Calculated properties

formula	space group	functional	net magnetic moment μ [μB/atom]
Ba2PCl	No. 166	r2SCAN+rVV10	0.00
Rh5CdZnIn37	No. 1	r²SCAN	0.00